DFT results

With RPBE//r2SCAN+rVV10, we obtain for the reaction MoO2(acac)2 → C10H13MoO6* + H* (by C-H scission, with the H going to the surface's N; MoO2(acac)2 = bis(acetylacetonato)dioxomolybdenum) on bare cubic TaN(100), distorted (1.54 nm² cell) (remark: r2SCAN+rVV10 missed its lab check on barriers; crowded by its periodic images; its electronic state is in doubt; other bonds change too; the ideal slab's distortion is peculiar to this cell) a largest barrier from a minimum on the path itself of 1.39 eV.

Calculations on HfCl4 adsorbed on a full inhibitor layer of octylphosphonic acid (bound by OctPO3H2 → PC8H18O3* + ½ H2; 5.4 per nm²) on bare Cu(111) (1.48 nm² cell) with r2SCAN+rVV10 yield a shortest distance from the molecule's Hf to an inhibitor's H of 2.82 Å, a height of the precursor's Hf above the undisturbed layer's top heavy atom of 3.2 Å and a net Bader charge of the adsorbed molecule of 0.00 e.

With optB88-vdW//r2SCAN+rVV10, we obtain for the reaction N-H* + Rh(acac)3 → N-Rh(acac)2* + Hacac (Rh(acac)3 = tris(acetylacetonato)rhodium) on NH2/NH-terminated amorphous Si3N4 (4.3 NH2/nm², 4.3 NH/nm²) (2.33 nm² cell) (remark: r2SCAN+rVV10 missed its lab check on barriers; a lower path may exist; its edge-sharing tetrahedra may be unusually reactive; one patch of a glass that a learned potential made; the slab has a lower form) an activation barrier (from the adsorbed state) of 1.53 eV and a transition-state energy (relative to the separated reactants) of 0.29 eV.

Calculations on the reaction [C6H5N]H* + AlEt3 → [C6H5N]AlEt2* + C2H6 (AlEt3 = triethylaluminium) at a full inhibitor layer of aniline (bound by aniline → C6H6N* + ½ H2; 2.7 per nm²) on clean W(110) surface (1.48 nm² cell, gas at 10 Pa) with transition-state theory on optB88-vdW//r2SCAN+rVV10 (remark: not checked against measurements; with estimated vibrations) yield a log10 of the net rate per site in s⁻¹, ignoring competing reactions (150 °C) of -0.7, a log10 of the net rate per site in s⁻¹, ignoring competing reactions (250 °C) of -0.5 and a log10 of the net rate per site in s⁻¹, ignoring competing reactions (350 °C) of -0.9.

Calculations on the reaction InCp → In* + C5H5* (InCp = (cyclopentadienyl)indium) on non-crystalline HfO2 with 6.7 surface OH groups per square nanometer (1.19 nm² cell) with rev-vdW-DF2//r2SCAN+rVV10 (remark: not checked against measurements; one patch of a glass that a learned potential made) yield a reaction energy (from the separated reactants to the adsorbed products) of -0.14 eV.

Calculations on HfCl4 adsorbed on a full inhibitor layer of trimethoxy(propyl)silane (bound by Si(nPr)(OMe)3 + H* → SiC5H13O2* + CH4O; 2.0 per nm²) on amorphous WO3 with 4.1 OH per nm² (a model of tungsten's native oxide) (1.46 nm² cell, gas at 10 Pa) with transition-state theory on optB88-vdW//r2SCAN+rVV10 (remark: not checked against measurements; one patch of a glass that a learned potential made; with estimated vibrations) yield a log10 of the equilibrium fractional coverage by the intact molecule, ignoring reactions (250 °C) of -4.6.

Calculations on the reaction Ru(EtCp)* + H2 → RuH* + EtCpH on AlN(0001), with NH2 on three in four of the top Al atoms and NH3 on the rest, carrying the product of N-H* + Ru(EtCp)(NC4H4) → N-Ru(EtCp)* + pyrrole (1.00 nm² cell, gas at 10 Pa) with transition-state theory on optB88-vdW//r2SCAN+rVV10 (remark: not checked against measurements; a higher saddle may lie on the way; the polar slab has an unscreened field; the precursor's own reaction is doubtful; the product can fall back, so it assumes a further step that takes 1 s; with estimated vibrations) yield a log10 of the net rate per site in s⁻¹, ignoring competing reactions (150 °C) of -24.2, a log10 of the net rate per site in s⁻¹, ignoring competing reactions (250 °C) of -21.8, a log10 of the net rate per site in s⁻¹, ignoring competing reactions (350 °C) of -18.0 and a log10 of the net rate per site in s⁻¹, ignoring competing reactions (450 °C) of -14.5.

Calculations on the reaction O-[C3H9Si]* + Ta(NtBu)(NMe2)3 → O-Ta(NtBu)(NMe2)2* + [C3H9Si]NMe2 (Ta(NtBu)(NMe2)3 = (tert-butylimido)tris(dimethylamido)tantalum) at a full inhibitor layer of (dimethylamino)trimethylsilane (bound by SiMe3(NMe2) + H* → SiC3H9* + C2H7N; 2.8 per nm²) on non-crystalline SiO2 with 4.1 surface OH groups per square nanometer (1.45 nm² cell, gas at 10 Pa) with transition-state theory on HSE06-D3(BJ)//r2SCAN+rVV10 (remark: not checked against measurements; from a constrained structure, not a true saddle; one patch of a glass that a learned potential made; the slab has a lower form; with estimated vibrations) yield a log10 of the rate constant of the reaction from the adsorbed state in s⁻¹ (250 °C) of -15.4.

Calculations on the reaction RuO4 → RuO3* + O* on bare TiC(100) (1.21 nm² cell) with RPBE//r2SCAN+rVV10 (remark: r2SCAN+rVV10 missed its lab check on barriers; a structure isn't fully relaxed; its electronic state is in doubt) yield an activation barrier (from the adsorbed state) of 1.10 eV and a transition-state energy (relative to the separated reactants) of -0.99 eV.

With transition-state theory on r2SCAN+rVV10, we obtain for the reaction HfCp(NMe2)3 → Hf(C5H5)(NMe2)2* + NMe2* (HfCp(NMe2)3 = (cyclopentadienyl)tris(dimethylamido)hafnium) at a full inhibitor layer of butyltrihydroxysilane (bound by Si(nBu)(OH)3 → SiC4H11O3* + ½ H2; 5.1 per nm²) on bare Ru(0001) (1.57 nm² cell, gas at 10 Pa) (remark: not checked against measurements; a surface atom is drawn up, over an unknown barrier; from a constrained structure, not a true saddle; the final products' energy is unknown; with estimated vibrations) a log10 of the net rate per site in s⁻¹, ignoring competing reactions (150 °C) of -69.3, a log10 of the net rate per site in s⁻¹, ignoring competing reactions (250 °C) of -57.4 and a log10 of the net rate per site in s⁻¹, ignoring competing reactions (350 °C) of -49.3.

Calculations on the reaction MoO2Br* + H2 → MoHOBr(OH)* on O-MoO2Br*-bearing amorphous TiO2 surface with 4.1 OH per nm², made by O-H* + MoO2Br2 → O-MoO2Br* + HBr (1.46 nm² cell) with HSE06-D3(BJ)//r2SCAN+rVV10 (remark: not checked against measurements; one patch of a glass that a learned potential made; the precursor's own reaction is doubtful) yield an activation barrier (from the adsorbed state) of 1.65 eV, a transition-state energy (relative to the separated reactants) of 1.53 eV and a reaction energy (from the separated reactants to the adsorbed products) of -0.16 eV.

With r2SCAN+rVV10, we obtain for an inhibitor layer of hexanethiol (bound by HexSH → C6H13S* + ½ H2) on clean Mo(110) surface (1.54 nm² cell) (remark: this method missed its lab check on layers' densities and losses) a saturation coverage (until sites run out or further molecules gain over 2.0 eV less than the first) of 5.9 molecules per nm².

With transition-state theory on rev-vdW-DF2//r2SCAN+rVV10, we obtain for the reaction PH2(tBu) → PH2* + tBu* (PH2(tBu) = (tert-butyl)phosphine) on pristine Ge(100) with tilted dimers in a p(2×2) arrangement (1.28 nm² cell, gas at 10 Pa) (remark: this method missed its lab check on sticking probabilities; a higher saddle may lie on the way; a lower path may exist; a structure isn't fully relaxed; an approximate top, which may be no true saddle; the product may have a lower form; with estimated vibrations) a log10 of the net rate per site in s⁻¹, ignoring competing reactions (150 °C) of -9.9, a log10 of the net rate per site in s⁻¹, ignoring competing reactions (250 °C) of -7.3, a log10 of the net rate per site in s⁻¹, ignoring competing reactions (350 °C) of -6.2 and a log10 of the net rate per site in s⁻¹, ignoring competing reactions (450 °C) of -5.3.

With transition-state theory on r2SCAN+rVV10, we obtain for the reaction MoO2Cl2 → MoO2Cl* + Cl* at a full inhibitor layer of butanethiol (bound by BuSH → C4H9S* + H*; 3.6 per nm²), less one molecule per cell, on clean CoSi2(111) terminated by a Si-Co-Si trilayer (1.10 nm² cell, gas at 10 Pa) (remark: not checked against measurements; the product can fall back, so it assumes a further step that takes 1 s; with estimated vibrations) a log10 of the net rate per site in s⁻¹, ignoring competing reactions (250 °C) of -1.5, a log10 of the net rate per site in s⁻¹, ignoring competing reactions (400 °C) of -1.1 and a log10 of the net rate per site in s⁻¹, ignoring competing reactions (550 °C) of -1.6.

Calculations on the reaction Ru(dmpd)* + H2 → RuH* + Hdmpd on hydroxylated monoclinic ZrO2(-111), with 4.5 bridging OH per nm², carrying the product of O-H* + Ru(dmpd)2 → O-Ru(dmpd)* + Hdmpd (1.33 nm² cell) with optB88-vdW//r2SCAN+rVV10 (remark: not checked against measurements; the precursor's own reaction is doubtful) yield a transition-state energy (relative to the separated reactants) of 0.55 eV, a reaction energy (from the separated reactants to the adsorbed products) of 0.23 eV and a reaction energy (from the separated reactants to the separated products, with the surface annealed) of 3.00 eV.

With transition-state theory on HSE06-D3(BJ)//r2SCAN+rVV10, we obtain for the reaction Ru(EtCp)* + H2 → RuH* + EtCpH on Si(100)-(2×1), with one H on each dimer atom, carrying the product of Si-H* + Ru(EtCp)(dmpd) → Si-Ru(EtCp)* + Hdmpd (1.18 nm² cell, gas at 10 Pa) (remark: not checked against measurements; other bonds change too; the reference surface relaxed to a lower form; the saddle may be that of another motion) a log10 of the reverse rate constant in s⁻¹ (250 °C) of 3.7.

With transition-state theory on rev-vdW-DF2//r2SCAN+rVV10, we obtain for the reaction [C4H9S]* + MoCl5 → Cl* + [C4H9S]MoCl4 at a full inhibitor layer of butanethiol (bound by BuSH → C4H9S* + ½ H2; 7.0 per nm²) on clean Rh(111) surface (0.99 nm² cell, gas at 10 Pa) (remark: not checked against measurements; a surface atom is drawn up, over an unknown barrier; an inhibitor lifts off the surface, over an unknown barrier; from a constrained structure, not a true saddle; its electronic state is in doubt; r2SCAN+rVV10's magnetism here may be an artefact; with estimated vibrations) a log10 of the reaction probability per collision (400 °C) of -29.0.

Calculations on Mo(C6H6)2 adsorbed on amorphous MoO3 surface bearing 4.1 OH groups per square nanometer, a model of the native oxide on Mo metal (1.46 nm² cell, gas at 10 Pa) with transition-state theory on optB88-vdW//r2SCAN+rVV10 (remark: not checked against measurements; a structure isn't fully relaxed; one patch of a glass that a learned potential made) yield a log10 of the equilibrium fractional coverage by the intact molecule, ignoring reactions (250 °C) of 0.0.

Calculations on tetrakis(dimethylamido)hafnium adsorbed on a full inhibitor layer of acetic acid (bound by AcOH → C2H3O2* + H*; 3.2 per nm²), less one molecule per cell, on bare C54-TiSi2(001) (1.57 nm² cell) with r2SCAN+rVV10 (remark: the slab has a lower form) yield a shortest distance from the molecule's Hf to the surface's Si of 2.96 Å, a height of the precursor's Hf above the undisturbed layer's top heavy atom of -1.3 Å and a net Bader charge of the adsorbed molecule of -0.04 e.

Calculations on Mo(CO)6 adsorbed on a full inhibitor layer of 2,2,6,6-tetramethyl-3,5-heptanedione (enol) (bound by Hthd → C11H19O2* + ½ H2; 1.7 per nm²) on bare TiN(100) (1.78 nm² cell) with optB88-vdW//r2SCAN+rVV10 (remark: not checked against measurements; its electronic state is in doubt) yield a molecular adsorption energy (negative if bound) of -0.65 eV.

With r2SCAN+rVV10, we obtain for MoO2Cl2 adsorbed on a full inhibitor layer of (dimethylamino)dimethyl(3,3,3-trifluoropropyl)silane (bound by SiMe2(C2H4CF3)(NMe2) + H* → SiC5H10F3* + C2H7N; 1.8 per nm²) on non-crystalline Al2O3 with 7.2 surface OH groups per square nanometer (1.11 nm² cell) (remark: one patch of a glass that a learned potential made; the slab has a lower form) a shortest distance from the molecule's O to the surface's H of 1.97 Å, a height of the precursor's Mo above the undisturbed layer's top heavy atom of 0.7 Å and a net Bader charge of the adsorbed molecule of 0.00 e.

With r2SCAN+rVV10, we obtain for the reaction O-H* + HfCl4 → O-HfCl3* + HCl at a full inhibitor layer of acetylacetone (enol) (bound by Hacac + OH* → C5H7O2* + H2O; 2.8 per nm²), less one molecule per cell, on Cu2O(100) with bridging OH at an areal density of 5.6/nm², standing in for copper's native oxide (1.43 nm² cell) (remark: not checked against measurements; the inhibitors move aside, over an unknown barrier) a transition-state energy (relative to the separated reactants) of -0.84 eV, an activation barrier (from the adsorbed state) of 1.12 eV, a shift of the transition-state energy by the inhibitor (inhibited less uninhibited surface, each at its best site) of 0.08 eV, a reaction energy (from the separated reactants to the adsorbed products) of -1.03 eV and a reaction energy (from the separated reactants to the separated products) of -0.89 eV.